DFT results

Q: What does RPBE give for Ni(111) under 1.5% of biaxial tension?
A: The d-band center ε_d (top-layer Ni, vs. E_F) is -1.37 eV.